Computed values

| compound | theory | remark | result |
|---|---|---|---|
| NiSi₃P₄(102) deposited on cubic ZnS(110) | r2SCAN+rVV10 with HSE06 band edges | - | valence band lineup (film measured from the substrate) 1.93 eV; conduction band lineup (film measured from the substrate) -0.56 eV |
| amorphous Ta0.9Al0.1O2.06N0.23 on 4H-SiC | dielectric-dependent PBE0 | a learned potential made the glass | calculated forbidden gap width of the dielectric 4.962 eV |
| Pb0.5Sr0.5HfO3/BaHf0.75Zr0.25O3 heterojunction on a (001) BaHf0.75Zr0.25O3 substrate | a dielectric-dependent hybrid+SOC | - | valence band lineup (first layer measured from the second layer) 0.895 eV; calculated energy gap of the first layer 4.457 eV; calculated energy gap of the second layer 5.509 eV |
| Pd₃Sn(110)/BaTi₂O₅(10-1) stack | r2SCAN+rVV10 | this method failed a lab check: work of separation | separation work 1.26 J/m2 |